Simulation summary

With r²SCAN+rVV10, we obtain for CdH₂SeBr₂ in Cmc2₁, no. 36 an average volume per atom of 23 A^3/atom.